orthorhombic Cd₄SeTeS₂ in Amm2, No. 38
functional: DFT-LDA
cell volume per atom: 27 A^3/atom

monoclinic Ag₈Cu in C2/m, No. 12
functional: DFT (r2SCAN)
cell volume per atom: 17 A^3/atom

trigonal NbMoTe₄ in P3̄m1, No. 164
functional: r2SCAN+rVV10
cell volume per atom: 27 A^3/atom

rhombohedral Ru₃IrGa₄ in R3̄m, No. 166
functional: DFT (r2SCAN)
cell volume per atom: 14 A^3/atom

orthorhombic YHfNO₂ in I2₁2₁2₁, No. 24
functional: hybrid DFT (HSE06)
cell volume per atom: 13 A^3/atom

monoclinic Si₂H₇NS in Cc, No. 9
functional: rVV10
cell volume per atom: 12 A^3/atom

orthorhombic germyl chloride in Cmc2₁, No. 36, (001)-plane biaxial strain: -1%
functional: r2SCAN+D3(BJ)
cell volume per atom: 16 A^3/atom

GaBiS in C2/m, +1% biaxial strain in the (100) plane
functional: HSE06+D3
cell volume per atom: 28 A^3/atom